When WRe [Cmmm] (-1% biaxial strain in the (100) plane) is calculated with r2SCAN (remark: without LO-TO splitting), the top zone-centre optical mode is 207 cm⁻¹.

We ran PBEsol on TaSi4C5 [Cm] and found that its density of states N(E) averaged over approximately EF ± 0.2 eV is 0.320 states/eV per atom.

We ran HSE06@PBE on Ga2AlPAs2 [Imm2] (-1.2% uniaxial strain along [001]) and found that its theoretical VBM–CBM gap is 1.88 eV.

When Be2Os [P63/mmc, no. 194] is calculated with PET-OMat-S (machine-learned potential), the enthalpy of formation is -0.29 eV/atom.

We ran rVV10 on MnNBr [P-6m2, no. 187] (remark: not the ground state) and found that its enthalpy of formation is -0.18 eV/atom.

When HfSiC2 [P63mc, no. 186] (ε_biax = +0.8% in the (0001) plane) is calculated with PBEsol, the electron effective mass is 0.31 mₑ.

When NaAgCl2 [P-3m1, no. 164] (ε_biax = -0.75% in the (0001) plane) is calculated with PET-MAD-S 1.6 (machine-learned potential), the strain energy Es is 0.284 meV/atom and the average in-plane stress (tensile positive) is -0.279 GPa.

When potassium tetrafluoroaluminate (KAlF4) [I-4m2, no. 119] is calculated with revTPSS, the theoretical minimum direct band gap is 6.790 eV.

When aluminum arsenate (AlAsO4) [I-4, no. 82] (ε_[001] = -1%, uniaxial) is calculated with GW (G0W0@PBE), the theoretical VBM–CBM gap is 7.68 eV.

When Al4P3As [R3m, no. 160] ([1-100], [0001] shear strain component = +4.5%) is calculated with PBE, the softest optical mode frequency at q = 0 (negative if unstable) is 67.49 cm⁻¹, the direction-averaged optical dielectric constant is 8.497 and the mean long-wavelength refractive index is 2.915.

We ran WC on Sr2ScNbO6 [Amm2, no. 38] (ε_biax = +1.5% in the (010) plane) and found that its directionally averaged hole effective mass (harmonic mean) is 1.458 mₑ, its strain energy Es is 5.228 meV/atom and its average in-plane stress (tensile positive) is 4.085 GPa.

We ran rev-vdW-DF2 on Mn4SeTe3 [P4mm, no. 99] (ε_biax = +1% in the (001) plane) and found that its V/N is 25.1 Å³/atom.